Computed values

formula & space group & case & theory & remark & result \\
\hline
GeO (germanium monoxide) & Pca2$_{1}$ & Cl$_{O}$ defect & r²SCAN+rVV10 with HSE06 band edges & further charges may be stable & (-1/+1) charge transition level above the VBM 1.61 eV; (-1/+1) charge transition level below the CBM 1.11 eV \\
AgHg$_{2}$O$_{2}$(NO$_{3}$) & Pnma & - & HSE & - & theoretical single-layer band gap 2.81 eV \\